According to PBEsol, CaGeS₂ (Fd-3m, No. 227) has a calculated Eg of 1.97 eV.

At the r2SCAN level, Ti₄Si₃Ge (P2/m, No. 10) (+4.5% uniaxial strain along [100]) shows a calculated Eg of 0.00 eV.